FeNi3Na4O8 (No. 166) by r2SCAN+U (remark: the magnetic order is undecided) => magnetization M 0.5 μB per atom